First-principles data

1. HfO2 (polar orthorhombic, No. 29) doped with Si and Ti on 3.12% and 3.12% of the cation sites respectively, stress-free, Hf30SiTiO64 SQS supercell, one configuration: LDA (remark: not checked against measurements) a-axis lattice parameter 5.189 angstrom, lattice parameter b 4.954 angstrom, lattice constant c 4.977 angstrom
2. gas-phase reaction CoCp(CO)2 + Si(NH2)4 → Co(NH2)(CO)2 + Si(NH2)3(cyclo[CHCHCHCHCH]), second reactant: a molecular model of an amino group; surface modeled: silicon nitride: ωB97M-V//ωB97X-D3(BJ) (remark: not checked against measurements; a ground state's spin is unsure) enthalpy change from reactants to products at 298 K 213.7 kJ mol⁻¹, reaction free energy ΔG at 100 °C and 1 bar 187.1 kJ mol⁻¹, reaction free energy ΔG at 200 °C and 1 bar 180.6 kJ mol⁻¹, reaction free energy ΔG at 300 °C and 1 bar 174.1 kJ mol⁻¹, reaction free energy ΔG at 400 °C and 1 bar 167.6 kJ mol⁻¹